Calculated properties

With DFT-HSE06, we obtain for Cd2Ge2Sb3P (space group C2) a calculated smallest direct band-gap energy E_g,dir of 0.44 eV.
Calculations on delta-TiN (start: PBEsol) with G0W0@PBEsol yield an electron lifetime at 2 eV (G0W0 on PBEsol) of 2.9 fs, an electron inelastic mean free path at 2 eV (G0W0 on top of PBEsol) of 0.75 nm, a quasihole lifetime at 2 eV from one-shot GW on top of PBEsol of 5.7 fs, a hole λ_inel (2 eV, G₀W₀ on PBEsol) of 4.4 nm and an electron inelastic mean free path at 5 eV (G0W0 on top of PBEsol) of 0.4 nm.
With DFT-r2SCAN, we obtain for Ag6HgBr8 (space group Fm-3m) a K_0 of 38 GPa.
Calculations on Fe2Rh5Si (space group P4/mmm) with DFT-r2SCAN yield a formation enthalpy of -0.3 eV/atom.